r2SCAN+rVV10 predicts that Pt2Sb3Te (P-3m1) has a formation energy per atom of -0.37 eV per atom.
HSE06 gives Ge3N4 (P31c) a calculated smallest direct band-gap energy Eg,dir of 3.88 eV, a density of 5.25 g/cm^3 and an energy relative to the most stable decomposition products of -87 meV per atom. Measurements on it find a density of 5.25 g/cm³ (α).
r2SCAN+rVV10 predicts that Ga3Hg2Cu3Te8 (P-4) has an average volume per atom of 28.7 Å^3/atom.
r²SCAN gives GaPd2Ba (Pmmn) a bulk modulus of 56 GPa.